TaInMg<sub>2</sub>O<sub>6</sub> (R3) by r²SCAN → ⟨q<sub>Bader</sub>⟩(Mg) 1.76 e, ⟨q<sub>Bader</sub>⟩(In) 1.98 e, ⟨q<sub>Bader</sub>⟩(Ta) 3.02 e, ⟨q<sub>Bader</sub>⟩(O) -1.42 e
Sc4CON2 (I4/mmm) by r²SCAN → electronic density of states at the Fermi level N(E<sub>F</sub>) 0.014 per eV per atom